Simulation summary

With DFT-PBEsol, we obtain for the (100) facet of Cs2RuO2Cl4 (space group I4/mmm) (thickness t = 14.5 Å) a surface energy per unit area of 0.09 J/m^2.